formula & symmetry & system & method & volume [Å³ per atom] \\
\hline
P1 Ta1 & I4$_1$md & -1.6% isotropic strain within the (001) plane & LDA & 15.0 \\
Ba1 In3 Sb1 & I4mm & - & PBEsol & 30.8 \\
NiPSe & Pmn21 & - & PBEsol & 15.4 \\
Cd1 Hg1 La1 Sc1 & F$\bar{4}$3m & - & PET-OMat-S (machine-learned potential) & 26.6 \\
Se1 Zr1 & P6$_3$/mmc & - & r2SCAN & 20.0 \\
Cd1 Se1 Te1 Zn1 & I2$_1$2$_1$2$_1$ & under 4 GPa & r2SCAN & 26.7 \\
Hf1 N6 Ti4 V1 & P3m1 & - & PBEsol & 9.5 \\
O4 Si1 Ti1 & Cmmm & under 15 GPa & PBEsol & 8.6 \\